Calculated properties

When the Fe–Y pair (neutral atoms, isolated) (lowest-energy electronic solution found, interaction potential in units of the bare nucleus–nucleus Coulomb energy) is calculated with scalar-relativistic r2SCAN (remark: not checked against measurements), the φ(r = 1.2 Å) is 0.00272, the φ(r = 1.3 Å) is 0.00162, the φ(r = 1.4 Å) is 0.000889, the φ(r = 1.5 Å) is 0.000419, the φ(r = 1.6 Å) is 0.000139 and the φ(r = 1.8 Å) is -0.000160.

When the Nb–Au pair (neutral atoms, isolated) (lowest-energy electronic solution found, interaction potential in units of the bare nucleus–nucleus Coulomb energy) is calculated with scalar-relativistic r2SCAN (remark: not checked against measurements), the φ(r = 1.4 Å) is 0.00120, the φ(r = 1.5 Å) is 0.000808, the φ(r = 1.6 Å) is 0.000527, the φ(r = 1.8 Å) is 0.000178, the φ(r = 2 Å) is -4.45e-06 and the φ(r = 2.2 Å) is -9.75e-05.

We ran scalar-relativistic r2SCAN on the Si–Rb pair (neutral atoms, isolated) (lowest-energy electronic solution found, interaction potential in units of the bare nucleus–nucleus Coulomb energy) (remark: not checked against measurements) and found that its φ(r = 1.1 Å) is 0.0114, its φ(r = 1.2 Å) is 0.00847, its φ(r = 1.3 Å) is 0.00624, its φ(r = 1.4 Å) is 0.00457, its φ(r = 1.5 Å) is 0.00335 and its φ(r = 1.6 Å) is 0.00246.

We ran scalar-relativistic r2SCAN on the Sr–La pair (neutral atoms, isolated) (lowest-energy electronic solution found, interaction potential in units of the bare nucleus–nucleus Coulomb energy) (remark: not checked against measurements; r2SCAN's free La atom has a configuration that isn't the lowest in CCSD(T)) and found that its φ(r = 3 Å) is -5.01e-05.

We ran scalar-relativistic r2SCAN on the Be–K pair (neutral atoms, isolated) (lowest-energy electronic solution found, interaction potential in units of the bare nucleus–nucleus Coulomb energy) (remark: not checked against measurements) and found that its φ(r = 0.3 Å) is 0.229, its φ(r = 0.35 Å) is 0.187, its φ(r = 0.4 Å) is 0.154, its φ(r = 0.45 Å) is 0.128, its φ(r = 0.5 Å) is 0.109 and its φ(r = 0.6 Å) is 0.0830.

When an isolated pair of neutral He and Au atoms (lowest electronic state found, the interaction energy over the bare nuclei's repulsion) is calculated with scalar-relativistic r2SCAN (remark: not checked against measurements), the φ(r = 0.35 Å) is 0.110, the φ(r = 0.4 Å) is 0.0889, the φ(r = 0.45 Å) is 0.0718, the φ(r = 0.5 Å) is 0.0582, the φ(r = 0.6 Å) is 0.0389 and the φ(r = 0.7 Å) is 0.0265.

We ran scalar-relativistic r2SCAN on the Mn–Ta pair (neutral atoms, isolated) (lowest-energy electronic solution found, interaction potential in units of the bare nucleus–nucleus Coulomb energy) (remark: not checked against measurements) and found that its φ(r = 0.3 Å) is 0.115, its φ(r = 0.35 Å) is 0.0889, its φ(r = 0.4 Å) is 0.0688, its φ(r = 0.45 Å) is 0.0537, its φ(r = 0.5 Å) is 0.0425 and its φ(r = 0.6 Å) is 0.0275.

When the Sr–Sn pair (neutral atoms, isolated) (lowest-energy electronic solution found, interaction potential in units of the bare nucleus–nucleus Coulomb energy) is calculated with scalar-relativistic r2SCAN (remark: not checked against measurements), the φ(r = 2.2 Å) is 0.000188, the φ(r = 2.4 Å) is 4.63e-05, the φ(r = 2.6 Å) is -6.74e-05 and the φ(r = 2.8 Å) is -0.000140.

We ran scalar-relativistic r2SCAN on the Tc–Cd pair (neutral atoms, isolated) (lowest-energy electronic solution found, interaction potential in units of the bare nucleus–nucleus Coulomb energy) (remark: not checked against measurements; r2SCAN's free Tc atom has a configuration that isn't the lowest in CCSD(T)) and found that its φ(r = 1.8 Å) is 0.000501, its φ(r = 2 Å) is 0.000220, its φ(r = 2.2 Å) is 7.21e-05, its φ(r = 2.4 Å) is -7.04e-06 and its φ(r = 2.6 Å) is -4.07e-05.

When the Se–Hf pair (neutral atoms, isolated) (lowest-energy electronic solution found, interaction potential in units of the bare nucleus–nucleus Coulomb energy) is calculated with scalar-relativistic r2SCAN (remark: not checked against measurements; lacks spin-orbit coupling, which matters here), the φ(r = 1.6 Å) is 0.000465, the φ(r = 1.8 Å) is 1.26e-05, the φ(r = 2 Å) is -0.000226 and the φ(r = 2.2 Å) is -0.000335.

We ran scalar-relativistic r2SCAN on the K–Xe pair (neutral atoms, isolated) (lowest-energy electronic solution found, interaction potential in units of the bare nucleus–nucleus Coulomb energy) (remark: not checked against measurements) and found that its φ(r = 0.25 Å) is 0.178, its φ(r = 0.3 Å) is 0.139, its φ(r = 0.35 Å) is 0.110, its φ(r = 0.4 Å) is 0.0884, its φ(r = 0.45 Å) is 0.0726 and its φ(r = 0.5 Å) is 0.0606.

When an isolated pair of neutral Be and B atoms (lowest electronic state found, the interaction energy over the bare nuclei's repulsion) is calculated with scalar-relativistic r2SCAN (remark: not checked against measurements), the φ(r = 0.6 Å) is 0.0976, the φ(r = 0.7 Å) is 0.0770, the φ(r = 0.8 Å) is 0.0615, the φ(r = 0.9 Å) is 0.0480, the φ(r = 1 Å) is 0.0359 and the φ(r = 1.1 Å) is 0.0241.

We ran scalar-relativistic r2SCAN on the Be–Ti pair (neutral atoms, isolated) (lowest-energy electronic solution found, interaction potential in units of the bare nucleus–nucleus Coulomb energy) (remark: not checked against measurements; r2SCAN's free Ti atom has a configuration that isn't the lowest in CCSD(T)) and found that its φ(r = 1.2 Å) is 0.00776, its φ(r = 1.3 Å) is 0.00591, its φ(r = 1.4 Å) is 0.00461, its φ(r = 1.5 Å) is 0.00359, its φ(r = 1.6 Å) is 0.00233 and its φ(r = 1.8 Å) is 0.000524.

We ran scalar-relativistic r2SCAN on the N–Mg pair (neutral atoms, isolated) (lowest-energy electronic solution found, interaction potential in units of the bare nucleus–nucleus Coulomb energy) (remark: not checked against measurements) and found that its φ(r = 0.7 Å) is 0.0473, its φ(r = 0.8 Å) is 0.0347, its φ(r = 0.9 Å) is 0.0262, its φ(r = 1 Å) is 0.0199, its φ(r = 1.1 Å) is 0.0148 and its φ(r = 1.2 Å) is 0.0105.

We ran scalar-relativistic r2SCAN on the He–F pair (neutral atoms, isolated) (lowest-energy electronic solution found, interaction potential in units of the bare nucleus–nucleus Coulomb energy) (remark: not checked against measurements) and found that its φ(r = 0.6 Å) is 0.0577, its φ(r = 0.7 Å) is 0.0438, its φ(r = 0.8 Å) is 0.0348, its φ(r = 0.9 Å) is 0.0267, its φ(r = 1 Å) is 0.0196 and its φ(r = 1.1 Å) is 0.0140.

When the Mg–Cl pair (neutral atoms, isolated) (lowest-energy electronic solution found, interaction potential in units of the bare nucleus–nucleus Coulomb energy) is calculated with scalar-relativistic r2SCAN (remark: not checked against measurements), the φ(r = 0.125 Å) is 0.441, the φ(r = 0.15 Å) is 0.389, the φ(r = 0.2 Å) is 0.302, the φ(r = 0.25 Å) is 0.237, the φ(r = 0.3 Å) is 0.191 and the φ(r = 0.35 Å) is 0.159.